{"compound": "reaction RuH2(PF3)4(g) + 1/4 (CH3)3CNH2(g) → Ru(s) + 4 PF3(g) + CH4(g) + 1/4 NH3(g)", "method": "ωB97M-V with measured sublimation enthalpies", "remark": "this method missed its lab check", "reaction enthalpy ΔH at T = 298 K [eV]": 1.30}